With r²SCAN, we obtain for Hf5MnZn4 [#123] a magnetic moment of 0.00 μB per atom.
With r2SCAN+rVV10, we obtain for TaVB4 [P6/mmm] a magnetic moment of 0.00 μB per atom.
Calculations on CaHoCd4 [#71] with r²SCAN (remark: 4f moments left out) yield a magnetic moment of 0.00 μB per atom.
Calculations on Pt2GaSi2 [#194] with r²SCAN yield a magnetic moment of 0.00 μB per atom.
With r²SCAN, we obtain for ZrTa3N6 [#206] a magnetic moment of 0.00 μB per atom.
Calculations on SrCr10O15 [#64] with r2SCAN+U yield a magnetic moment of 0.00 μB per atom.
With r2SCAN+rVV10, we obtain for YZr2Ga [#123] a magnetic moment of 0.00 μB per atom.
With r2SCAN+rVV10, we obtain for Zr5S2 [#15] a magnetic moment of 0.00 μB per atom.
With r²SCAN, we obtain for La(CN2)F [Cmcm] a magnetic moment of 0.00 μB per atom.
Calculations on Nb3Be3B [#63] with r²SCAN yield a magnetic moment of 0.00 μB per atom.
With r²SCAN, we obtain for CrNb8Mo3O32 [#1] a magnetic moment of 0.00 μB per atom.
Calculations on Mg3Nb6O11 [#164] with r2SCAN+rVV10 yield a magnetic moment of 0.00 μB per atom.
Calculations on RbTlO [#12] with optB86b-vdW yield a magnetic moment of 0.00 μB per atom.
With HSE, we obtain for K2LiNbO4 [#14] a magnetic moment of 0.00 μB per atom.
With r2SCAN+rVV10, we obtain for Mn4SbAs3 [#187] a magnetic moment of 1.82 μB per atom.
Calculations on AgNi7Ta16O48 [#2] with r2SCAN+U (remark: the magnetic order is undecided) yield a magnetic moment of 0.01 μB per atom.
With r2SCAN+U, we obtain for Gd7TmV8F48 [#225] (remark: 4f moments left out; the magnetic order is undecided) a magnetic moment of 0.52 μB per atom.
Calculations on Zn2SnGeN4 [#7] with r2SCAN+rVV10 yield a magnetic moment of 0.00 μB per atom.
Calculations on CaB4 [P4/mbm] with LDA yield a magnetic moment of 0.00 μB per atom.
Calculations on Y4TiN5 [#139] with r²SCAN yield a magnetic moment of 0.00 μB per atom.
With r²SCAN, we obtain for Mg8CrIr7F48 [#148] (remark: the magnetic order is undecided) a magnetic moment of 0.08 μB per atom.
Calculations on CdPdO2 [#53] with r²SCAN yield a magnetic moment of 0.00 μB per atom.
With r²SCAN, we obtain for Y5Bi3 [#62] a magnetic moment of 0.00 μB per atom.
With GGA-PBEsol, we obtain for W11Cr5 [#6] a magnetic moment of 0.00 μB per atom.